{"compound": "In₇P₅As₂", "space_group": "R3m", "system": "under biaxial strain of +1.5% in the (0001) plane", "method": "GFN1-xTB (tight binding)", "strain energy E_s [meV/atom]": 3.990, "half-trace of the in-plane stress tensor (compression negative) [GPa]": 1.566}
{"compound": "WSSe", "space_group": "P3̄m1", "system": "+2.4% (0001) biaxial strain, out-of-plane dimension fixed", "method": "PET-OMat-S+D3(BJ) (machine-learned potential)", "strain energy E_s [meV/atom]": 16.77, "half-trace of the in-plane stress tensor (compression negative) [GPa]": 5.700}
{"compound": "GaInP₂", "space_group": "Pmn2₁", "system": "under biaxial strain of -0.75% in the (001) plane", "method": "MACE-MPA-0 (machine-learned potential)", "strain energy E_s [meV/atom]": 0.849, "half-trace of the in-plane stress tensor (compression negative) [GPa]": -0.764}
{"compound": "Cd4SSe2Te", "space_group": "Pmm2", "system": "+2% uniaxial strain along [010]", "method": "optB88-vdW", "strain energy E_s [meV/atom]": 1.419, "applied uniaxial stress (σ > 0 for tension) [GPa]": 0.748}
{"compound": "V₂NbTaO₁₀", "space_group": "Pm", "system": "under biaxial strain of -1.2% in the (100) plane", "method": "PBEsol", "strain energy E_s [meV/atom]": 4.182, "half-trace of the in-plane stress tensor (compression negative) [GPa]": -4.260}
{"compound": "PtHf₄Si₃", "space_group": "Pm", "system": "under biaxial strain of +4.5% in the (001) plane", "method": "PET-OMat-S (machine-learned potential)", "strain energy E_s [meV/atom]": 50.25, "half-trace of the in-plane stress tensor (compression negative) [GPa]": 9.415}
{"compound": "Li₂O", "space_group": "Fm3̄m", "system": "+1.6% (111) biaxial strain, out-of-plane dimension fixed", "method": "PBEsol", "strain energy E_s [meV/atom]": 1.877, "half-trace of the in-plane stress tensor (compression negative) [GPa]": 3.058}
{"compound": "theta-Ga₂Cu", "space_group": "P4/mmm", "system": "+1.5% axial strain in the [110] direction", "method": "CHGNet 0.3.0 (machine-learned potential)", "strain energy E_s [meV/atom]": 0.319, "applied uniaxial stress (σ > 0 for tension) [GPa]": 0.359}
{"compound": "RuCo2NiSi8", "space_group": "C2/m", "system": "+0.5% biaxial strain in the (010) plane", "method": "revPBE", "strain energy E_s [meV/atom]": 0.541, "half-trace of the in-plane stress tensor (compression negative) [GPa]": 1.051}
{"compound": "CdZn3S3Se", "space_group": "P3m1", "system": "+1.5% biaxial strain in the (0001) plane", "method": "Stillinger-Weber (force field)", "strain energy E_s [meV/atom]": 4.345, "half-trace of the in-plane stress tensor (compression negative) [GPa]": 2.116}
{"compound": "wurtzite GaN", "space_group": "P6₃mc", "system": "+3% (0001) biaxial strain, out-of-plane dimension fixed", "method": "Stillinger-Weber (force field)", "strain energy E_s [meV/atom]": 30.76, "half-trace of the in-plane stress tensor (compression negative) [GPa]": 13.61}
{"compound": "CuHFCl", "space_group": "R3m", "system": "under biaxial strain of -1% in the (0001) plane", "method": "PBE+D3(BJ)", "strain energy E_s [meV/atom]": 0.999, "half-trace of the in-plane stress tensor (compression negative) [GPa]": -0.923}
{"compound": "BeHgCdTe₃", "space_group": "P3m1", "system": "uniaxial ε_[11̄00] = +1.5%, ε_⊥ = 0", "method": "MACE-MPA-0 (machine-learned potential)", "strain energy E_s [meV/atom]": 1.328, "applied uniaxial stress (σ > 0 for tension) [GPa]": 0.873}
{"compound": "MoTi₃Si₃Ge", "space_group": "Pm", "system": "under biaxial strain of +1% in the (001) plane", "method": "PET-MAD-S 1.6 (machine-learned potential)", "strain energy E_s [meV/atom]": 1.844, "half-trace of the in-plane stress tensor (compression negative) [GPa]": 1.921}
{"compound": "Pt₂Ti₂GeSi", "space_group": "R3m", "system": "under biaxial strain of +0.8% in the (0001) plane", "method": "MACE-MPA-0 (machine-learned potential)", "strain energy E_s [meV/atom]": 1.820, "half-trace of the in-plane stress tensor (compression negative) [GPa]": 2.069}
{"compound": "MoSeS", "space_group": "P-3m1", "system": "+1.6% biaxial strain in the (0001) plane", "method": "PET-OMat-S+D3(BJ) (machine-learned potential)", "strain energy E_s [meV/atom]": 7.058, "half-trace of the in-plane stress tensor (compression negative) [GPa]": 3.681}
{"compound": "Al₂O₃", "space_group": "R3m", "system": "under biaxial strain of -0.75% in the (0001) plane", "method": "revTPSS", "strain energy E_s [meV/atom]": 2.012, "half-trace of the in-plane stress tensor (compression negative) [GPa]": -4.364}
{"compound": "TiHfO₄", "space_group": "Pmmm", "system": "under biaxial strain of -2% in the (001) plane", "method": "PBEsol", "strain energy E_s [meV/atom]": 18.38, "half-trace of the in-plane stress tensor (compression negative) [GPa]": -13.08}
{"compound": "α-quartz SiO₂", "system": "+2.25% (0001) biaxial strain, out-of-plane dimension fixed", "method": "non-SCC DFTB (tight binding)", "strain energy E_s [meV/atom]": 2.854, "half-trace of the in-plane stress tensor (compression negative) [GPa]": 1.572}
{"compound": "In₈Te₂Se₃S₃", "space_group": "P3m1", "system": "-0.8% axial strain in the [11̄00] direction", "method": "PET-MAD-S 1.6+D3(BJ) (machine-learned potential)", "strain energy E_s [meV/atom]": 0.336, "applied uniaxial stress (σ > 0 for tension) [GPa]": -0.454}
{"compound": "Zn₂SSe", "space_group": "P3m1", "system": "under biaxial strain of +3% in the (0001) plane", "method": "SevenNet-l3i5 (machine-learned potential)", "strain energy E_s [meV/atom]": 14.05, "half-trace of the in-plane stress tensor (compression negative) [GPa]": 3.250}
{"compound": "AlInO₃", "space_group": "Cm", "system": "+1.6% (010) biaxial strain, out-of-plane dimension fixed", "method": "PBEsol", "strain energy E_s [meV/atom]": 5.746, "half-trace of the in-plane stress tensor (compression negative) [GPa]": 5.439}
{"compound": "hcp Mg", "space_group": "P63/mmc", "system": "-1.6% biaxial strain in the (11-20) plane", "method": "EAM (force field)", "strain energy E_s [meV/atom]": 2.472, "half-trace of the in-plane stress tensor (compression negative) [GPa]": -1.070}
{"compound": "AlSc₃N₄", "space_group": "Pm", "system": "under biaxial strain of -3% in the (010) plane", "method": "SCAN", "remark": "doubtful: it includes the strain energy of another functional's geometry", "strain energy E_s [meV/atom]": 10.08}